Calculated properties

GGA-PBEsol run on BaCaGa4O8 (space group Imm2), +1% biaxial strain in the (001) plane finished: longest distance from Ga to its first shell of neighbours = 1.854 Å, strain normal to the (001) plane = -0.780 %
GGA-PBEsol run on C36 Laves phase TiCo₂, uniaxial strain ∥ [0001]: -2% finished: net magnetic moment = 0.19 μB per atom